Within DFT-HSE06, the oxygen vacancy near the interface of a HfO2/SiO2 bilayer on (001)-oriented Si0.75Ge0.25 strained to the lattice parameter of Si (2.5 Å into the amorphous SiO2 from interface 1, the upper (001) face of Si0.75Ge0.25 against SiO2, at a site bonded to 2 Si) (remark: one site in one model; one charge is only metastable; this method missed its lab check) is found to have a +2/0 trap level above the Si0.75Ge0.25 valence band edge of -1.25 eV, an EC − Et (+2/0, Si0.75Ge0.25) of 2.16 eV, a Fermi level above the amorphous SiO2 VBM at which charge states +2 and 0 have equal formation energy of 2.78 eV, a trap depth below the conduction band of amorphous SiO2, +2/0 transition of 4.69 eV, a Fermi level above the amorphous HfO2 VBM at which charge states +2 and 0 have equal formation energy of 2.20 eV and a trap depth below the conduction band of amorphous HfO2, +2/0 transition of 3.35 eV. Within PBE0-D3(BJ) on r2SCAN+rVV10 geometries, the reaction Si-CH3 + CH3OH → Si-OCH3 + CH4 of one molecule with one Si-CH3 bond in porous OSG (SiCOH) network of composition Si27C18O45H54 with three Si atoms for every two methyl groups (at one 1.83 Å bond picked as typical, with the attacked Si bonded to 3 O and 1 C, and the leaving C to 3 H and 1 Si at angles of 110°, 110° and 112° to the bond) (remark: not checked against measurements; the glass is a bond-switching model) is found to have an energy of the pre-reaction complex relative to the gas-phase molecule and the bare glass of -0.47 eV. One Ar atom in amorphous SiOₓ with x = 1.5 (modelled as Si44O66) (at one cell's bottleneck, in a ring of 7 Si and 5 O atoms, centred 2.28 Å from the nearest atom of the undisturbed glass, closest contact Ar to O 2.66 Å) was studied in transition-state theory on r2SCAN+rVV10 (remark: not checked against measurements; the glass is a bond-switching model; the top is approximate, as no saddle converged; uncertain by an order of magnitude or more; a real film may be far more permeable), where its base-10 logarithm of the gas permeability of that cell in mol/(m·s·Pa) at 25 °C in the dilute limit equals -35.9, its base-10 logarithm of the gas permeability of that cell in mol/(m·s·Pa) at 200 °C in the dilute limit equals -27.9, its base-10 logarithm of the gas permeability of that cell in mol/(m·s·Pa) at 400 °C in the dilute limit equals -23.9 and its base-10 logarithm of the gas permeability of that cell in mol/(m·s·Pa) at 900 °C in the dilute limit equals -19.7. The (Sn_Si + Mg_Si) complex in alpha-quartz silica (charge -1, spin 1/2, about C1 symmetry, nucleus: Si with 4 O at 1.61 to 1.62 Å, 5.42 Å from the atom with the most spin) was studied in DFT-HSE06 (remark: HSE06, which gave the structure, may spread the hole too far), where its net spin within the atom's Voronoi cell equals 0.000 electrons. Vanadium (V, which isn't a vacancy) on Si's site in Si2N2O in Cmc21 (charge 0, spin 1/2, about C1 symmetry, nucleus: V with 1 O at 1.75 Å and 3 N at 1.84 to 1.85 Å, part of the defect and with the most spin) was studied in DD-PBE0 on HSE06 geometries, where its net spin within the atom's Voronoi cell equals 0.966 electrons. The etch step *Al + *OH + HF(g) + HF(g) → *Al-F + HF(g) + H2O(g) (HF turning OH into H2O, with a second HF as the proton's relay) on hydroxylated α-Al2O3(1-102) with 4.1 terminal and 4.1 bridging OH per nm² (1.22 nm² cell) was studied in transition-state theory on HSE06-D3(BJ)//r2SCAN+rVV10 (remark: not checked against measurements; a higher saddle may lie on the way; a lower path may exist; the products lie above the transition state; the saddle covers only a later part of the step), where its lg(k/s⁻¹) for surmounting the energy barrier from the path's initial geometry at 25 °C equals 2.4, its lg(k/s⁻¹) for surmounting the energy barrier from the path's initial geometry at 250 °C equals 7.1 and its lg(k/s⁻¹) for surmounting the energy barrier from the path's initial geometry at 600 °C equals 9.6. Hg-doped InAs (F-43m, 5.6×10²⁰ cm⁻³, 3.12% of In sites substituted) (periodic array of neutral dopants, at the undoped r2SCAN+rVV10 lattice, no spin-orbit coupling) was studied in LAK on r2SCAN geometries (remark: the same calculation in HSE06 missed its lab check), where its rigid-band blue shift of the absorption edge of the undoped host at the same hole density equals 0.353 eV, its optical m* (undoped host, RBA, same hole density p) equals 0.490 m_e and its bare plasma frequency ωp of the pristine host under rigid-band p-type doping to the same carrier density equals 1.25 eV. Within PBEsol ΔSCF on r2SCAN+rVV10 geometries, a surface Ge atom (bonded to H and 2 Ge, and to Zn of the adsorbate; 1.4 Å below the adsorbate-free surface's top heavy atom) beside reacted ZnEt2 (split into C2H5Zn (on Ge and O) and C2H5 (on Si)) on Si0.5Ge0.5(100), with OH on each dimer's Si and H on its Ge, on alternate sides of the row (coverage 0.82 per nm²) (remark: its lab check passed, but had no case like this; one random arrangement of the alloy; a 3p hole stands in for the 3d one; other products may be lower) is found to have a BE(Ge 3d5/2) relative to E_vac of the surface prior to adsorption (single-line experimental calibration) of 33.32 eV and a Ge 3d5/2 CLS relative to the substrate component of -0.05 eV. an O vacancy near the a-Al2O3/ZnO(11-20) interface (2.3 Å into the amorphous Al2O3 from interface 2, at a site bonded to 3 Al) was studied in DFT-r2SCAN (remark: one site in one model; a nearby site is lower; a lower state of another sort isn't counted; not converged with the cell's size; a lower structure may be missing; the same calculation in HSE06 missed its lab check), where its +2/+1 trap level above the ZnO valence band edge equals 0.84 eV. Within rev-vdW-DF2//r2SCAN+rVV10, the reaction Pd* + 2 Cl* + H2(g) → Pd vacancy + PdHCl(g) + HCl(g) at a top Pd atom (originally bonded to 4 Cl) on α-PdCl2(110) surface (1.55 nm² cell) (remark: r2SCAN+rVV10 missed its lab check on which materials etch) is found to have a ΔE_rxn per atom removed (overall reaction) of 4.73 eV. Within r2SCAN+rVV10, the reaction Si-N-H* + Si2Cl6 → Si-N-Si(SiCl3)Cl2* + HCl (next cycle's ligand exchange; following N-H* + SiCl4 → N-SiCl3* + HCl and then N-SiCl3* + NH3 → N-SiCl2(NH2)* + HCl and then N-SiCl2(NH2)* + NH3 → N-SiCl(NH2)2* + HCl and then N-SiCl(NH2)2* + NH3 → N-Si(NH2)3* + HCl; the grafted Si is bonded to one NH of the surface; SiCl3 = trichlorosilyl) on β-Si3N4(0001) with 6.0 NH2 and 6.0 NH per nm² (1.50 nm² cell) is found to have a highest occupied level of the slab relative to the vacuum level before the reaction of -4.33 eV, a pre-reaction slab LUMO (vs. vacuum) of -0.68 eV, a surface-normal dipole of the simulation cell at the TS minus that of the surface before reaction (positive outwards) of -0.70 e Å and a Hirshfeld charge at the TS geometry of the N atom taking part in the reaction of -0.27 e. Within r2SCAN with a full core hole, an O atom (neighbours Ga at 1.86 Å (which has 4 O), Ga at 1.91 Å (4 O), Zn at 2.05 Å (4 O), Zn at 2.05 Å (4 O); 3.43 Å from the defect) at an O vacancy (charge +2; the missing O was bonded to 1 Ga and 2 Zn; nearest metals Zn at 2.5 Å, Zn at 2.5 Å, Ga at 2.9 Å, Ga at 3.1 Å and Ga at 3.4 Å) in Ga-Zn-O in the amorphous phase (Ga:Zn at. ratio 1:2) (1 eV broadening, energy scale calibrated to ZnO's measured peak) (remark: such values missed their lab check; a learned potential made the glass; includes a lasting rearrangement of the glass) is found to have a X-ray absorption onset E_onset at the O K edge (0.25 Mb criterion) of 532.97 eV, an O K-edge XAS centroid (528–548 eV) of 539.08 eV, an O K-edge XAS peak position (1st of 2 peaks) of 536.0 eV and an energy of the 2nd of 2 peaks in the O K-edge XANES of 537.9 eV.